Computed values

r²SCAN predicts that Y2AgC (P21/m, #11) has a ρ × λ (worst axis) of 32.3 ×10⁻¹⁶ Ω m² and a current spin polarisation P of 27 %.
r²SCAN gives Sr3Mg4 (I4/mmm) a Drude plasma frequency of 4.32 eV, a Fermi-surface rms average of vF of 5.99 ×10⁵ m/s, a ρ0λ product of 17.3 ×10⁻¹⁶ Ω m², a minimum plasma frequency of 4.01 eV, a maximum Drude plasma frequency of 4.47 eV and a product of resistivity and electron mean free path along the most favourable axis of 17.0 ×10⁻¹⁶ Ω m².
r²SCAN gives YNi6Si6 (P-4b2, #117) a shear modulus of elasticity of 87.8 GPa, a Young's modulus E of 227 GPa, a lateral contraction ratio ν of 0.29, a mass density of 6.20 g cm⁻³, a K of 183 GPa and a universal anisotropy index A^U of 0.01.
r2SCAN+rVV10 predicts that Ba2YPd3Sb4 (P-4m2) has a N(EF) including spin-orbit coupling of 0.34 per eV per atom.
r²SCAN gives Sc2Hf2BiSb (I4mm, #107) a density of states at the Fermi level of 0.92 per eV per atom.
r²SCAN gives CaMg2Pt (Cmcm, #63) a nearest-neighbour bond length d(Mg–Pt) of 2.74 Å and a nearest-neighbour bond length d(Ca–Pt) of 3.04 Å.
r2SCAN+rVV10 predicts that C11H12NO5P (P21) has an O 2p electron count per atom (filled states) of 4.6, a centroid of the occupied O 2p PDOS (E_VBM = 0) of -3.54 eV, a N 2p electron count per atom (filled states) of 3.6 and a centroid of the occupied N 2p PDOS (E_VBM = 0) of -2.81 eV.
r²SCAN gives SrRuSi (P4/nmm) a mean Bader charge on strontium atoms of 1.28 e, a mean Bader charge on ruthenium atoms of -1.08 e and a mean Bader charge on silicon atoms of -0.20 e.
r2SCAN+rVV10 predicts that diindium tritelluride (Imm2, #44) has an In 5s electron count per atom (filled states) of 1.1, a centroid of the occupied In 5s PDOS (E_VBM = 0) of -6.44 eV, an In 5p electron count per atom (filled states) of 1.7, a Te 5s electron count per atom (filled states) of 1.7, a centroid of the occupied Te 5s PDOS (E_VBM = 0) of -11.22 eV and a Te 5p electron count per atom (filled states) of 4.3.
r²SCAN gives Ba2AgTaO6 (Fm-3m, #225) an Ag spin moment magnitude (with SOC) of 0.64 μ_B.
r2SCAN + spin-orbit coupling gives NaCuHfSeS2 (Cmcm, #63) a valence-band spin-splitting energy of 0.00 meV, a valence-band spin-splitting constant of 0.00 eV Å, a SOC-induced conduction-band spin splitting of 0.00 meV and a conduction-band spin-splitting coefficient α of 0.00 eV Å.
r²SCAN gives CaIrSb (Pnma, #62) a L* of 70, an a* coordinate in CIELAB color space of 9, a yellowness (b*) of 5 and a chroma (C*ab) of 10.
r²SCAN predicts that MnCr2GeS6 (R3) has a spontaneous magnetization of 0.066 T.
r²SCAN predicts that MnRh2Ga3 (P4/mmm, #123) has an imaginary part of the dielectric constant due to interband transitions at 3 eV of 13 and an imaginary part of the dielectric constant due to interband transitions at 5 eV of 7.3.
r²SCAN gives PbAuO2 (P-1, #2) a nearest-neighbour bond length d(Au–O) of 2.01 Å and a nearest-neighbour bond length d(Pb–O) of 2.28 Å.
r2SCAN + spin-orbit coupling predicts that C16H12CdCl2N4O2 (C2/c, #15) has a valence-band spin-splitting energy of 0.00 meV, a valence-band spin-splitting constant of 0.00 eV Å, a SOC-induced conduction-band spin splitting of 0.00 meV and a conduction-band spin-splitting coefficient α of 0.00 eV Å.
r²SCAN gives TbPd2Ga (Pnma, #62) a real relative permittivity (n² − k²) at 633 nm of -2.3 and an imaginary part of the dielectric function at 633 nm of 20.
r²SCAN predicts that Ba2IrCuGa6 (R-3m, #166) has a density of states at the Fermi level of 0.42 per eV per atom.
r2SCAN+rVV10 gives C14H11ClN2O (P-1, #2) a bulk modulus divided by modulus of rigidity of 2.05, a P-wave velocity VP of 3.85 km/s, a speed of sound (transverse waves) of 2.09 km/s, an average sound speed v_avg of 2.33 km/s, a θD of 325 K and a minimum lattice thermal conductivity κ_min of 0.98 W/m-K.
r²SCAN predicts that Fr2NiH4 (P42/mnm, #136) has an E_hull of 0.0 meV/atom, a mass density of 5.01 g cm⁻³ and an E_form (SOC) of -0.213 eV atom⁻¹.
r²SCAN gives BaNiSi (P213) an unscreened free-electron (Drude) plasma energy of 2.16 eV, an energy of the lowest-lying plasmon of 11.66 eV, an absorptance averaged over the solar spectrum in the opaque limit of 49 %, a daylight transmittance of a 10 nm film of 23 % and an average interband ε₂ between 800 and 2500 nm of 23.
r²SCAN predicts that LiRh2Ge (Fm-3m) has a volume-normalized absorption cross section of a small nanosphere in water (400–700 nm) of 18 μm²/μm³ and a volume-normalized absorption cross section of a small nanosphere in water (700–1350 nm) of 8.0 μm²/μm³.
r²SCAN gives ZrFeBC (P4/nmm) an imaginary part of the dielectric constant due to interband transitions at 3 eV of 12 and an imaginary part of the dielectric constant due to interband transitions at 5 eV of 9.7.
r²SCAN predicts that SnWO4 (P213) has a VB1–VB2 splitting of 0.00 eV.
r²SCAN predicts that Cu6TiNbS8 (P-4m2, #115) has a reflectance (λ = 450 nm) of 32 %, a reflectance (λ = 550 nm) of 24 %, a reflectance (λ = 633 nm) of 22 % and a reflectance (λ = 650 nm) of 22 %.
r2SCAN + spin-orbit coupling predicts that Li2MnHf2Se6 (C2/m, #12) has a magnetocrystalline anisotropy energy per unit volume of 0.012 MJ/m³ and a magnetocrystalline anisotropy energy of 0.018 meV per magnetic atom.
HSE predicts that V(PO4)F (P-1) has a theoretical Eg^dir of 2.47 eV.
r²SCAN predicts that Y2Pt (C2/m, #12) has an Y 4d partial density of states at the Fermi level per eV per Y atom of 0.73 and a Pt 5d partial density of states at the Fermi level per eV per Pt atom of 0.11.
r²SCAN gives SbP5 (P21/m, #11) a N(EF) including spin-orbit coupling of 0.10 per eV per atom.
r²SCAN predicts that CoNi2 (I41/amd) has an EFG tensor eigenvalue Vzz for Co of -2.79 ×10²¹ V/m², a ηQ(Co) of 0.69, a modulus of the cobalt nuclear quadrupole coupling e²Qq/h of 28.3 MHz and a max. NQR freq. (Co) of 5.76 MHz.
r²SCAN gives Ta5Ru6Ga (Immm, #71) a Ta 5d partial density of states at the Fermi level per eV per Ta atom of 0.85, a Ru 4d partial density of states at the Fermi level per eV per Ru atom of 0.69, a Ga 4s partial density of states at the Fermi level per eV per Ga atom of 0.037 and a Ga 4p partial density of states at the Fermi level per eV per Ga atom of 0.12.
r²SCAN gives HfTi6Bi (Amm2) a density of states at the Fermi level of 1.04 per eV per atom.